Simulation summary

Compound; Space group; System; Functional; Electron effective mass m* [mₑ]
InGa2N3; P3m1; +3% biaxial strain in the (0001) plane; DFT (PBEsol); 0.07
Bi2Sb2S3Te3; Cm; -; PBE+D3(BJ); 0.17
Ga4P3As; Cm; -; DFT (PBE); 0.08
disilicon dinitride oxide; #36; -; BLYP+D3; 0.52